Simulation summary

Formula; Theory; TS Ti···Cl distance (bond cleavage) [Å]; Transition-state imaginary-mode wavenumber with immobile slab atoms, sign dropped [1/cm]; q_Bader(ads) at the TS [e]; ZPVE correction to the forward barrier height [eV]
reaction Ti(N(CH3)2)2Cl* → Ti(N(CH3)2)2* + Cl* on Al-terminated γ-TiAl(110); rev-vdW-DF2; 3.40; 63; -1.35; -0.04